Calculated properties

Task: estimate the PBEsol ΔSCF on HSE06 geometries result for a Hf atom (bonded to 5 O at 1.94 to 2.15 Å; 2.2 Å from the defect's centre; 0.8 Å into the amorphous HfO2 from the interface) at an O vacancy (charge +1; spin moment 1 μB; 2.7 Å into the amorphous HfO2 from the interface) in a stack of amorphous HfO2 on an amorphous SiO2 substrate (remark: atoms' shifts narrowly missed their lab check; one small model of the interface; the mean of any spin-split line; includes a wider rearrangement of the stack; includes a move of the unpaired electrons, which photoemission may not show; the frozen core made Hf's shifts 21% too large in test molecules).
Answer: core-level Hf 4f binding-energy shift (relative to the mean line inside the amorphous HfO2 without the defect) -0.14 eV

Task: estimate the r2SCAN ΔSCF on HSE06 geometries result for a Hf atom (bonded to 6 O at 2.02 to 2.54 Å; 2.1 Å from the defect's centre; 4.7 Å into the amorphous HfO2 from the interface) at an O vacancy (charge +1; spin moment 1 μB; 3.1 Å into the amorphous HfO2 from the interface) in a stack of amorphous HfO2 on an amorphous Al2O3 substrate (remark: atoms' shifts narrowly missed their lab check; one small model of the interface; the mean of any spin-split line; includes a move of the unpaired electrons, which photoemission may not show; the frozen core made Hf's shifts 21% too large in test molecules).
Answer: core-level Hf 4f binding-energy shift (relative to the mean line inside the amorphous HfO2 without the defect) 0.19 eV

Task: estimate the HSE06 ΔSCF on r2SCAN geometries result for a P-for-Hf substitution (P_Hf) in m-hafnia (charge +1, atom: Hf with 6 O at 1.97 to 2.24 Å, 4.0 Å from the defect) (remark: such values missed their lab check, which had only other elements; the frozen core may make Hf's shifts 10 to 20% too large).
Answer: core-level Hf 4f binding-energy shift (relative to the perfect crystal) 0.21 eV